Computed values

monoclinic Y₂HfN₂ (C2/m) was studied in HSEsol, where its DOS within ~0.4 eV of EF equals 0.460 states/eV per atom.
Within rVV10, LiScCl4 (P2/m) is found to have an isotropic shear modulus μ (Hill approximation) of 10.11 GPa, a Hill Young's modulus EH of 26.05 GPa and a Poisson's ratio from the Hill-averaged bulk and shear moduli of 0.288.
trigonal SrMg₂As₂ (P-3m1) was studied in HSE06, where its calculated band gap Eg equals 1.96 eV.
Within LDA (VWN), monoclinic Cu₅Au (P2/m) is found to have a DOS within ~0.4 eV of EF of 0.304 states/eV per atom.